formula & case & theory & remark & log10 of the permeability in mol/(m s Pa) (dilute gas, 200 °C, median over 5 cells) & log10 of the permeability in mol/(m s Pa) (dilute gas, 400 °C, median over 5 cells) \\
\hline
organosilicate glass (SiCOH) with CH3/Si = 2/3 (Si₂₇C₁₈O₄₅H₅₄ model) & one HCl molecule & transition-state theory on PBE0-D3(BJ) on r2SCAN+rVV10 geometries & not checked against measurements; the glass is a bond-switching model; uncertain by an order of magnitude or more; a real film may be far more permeable; in some cells one of the path's saddles is unconfirmed, so the barrier may be too low, or a lower path may be missing, or the top is approximate, as no saddle converged, or what the saddle joins is unconfirmed & -15.5 & -15.1 \\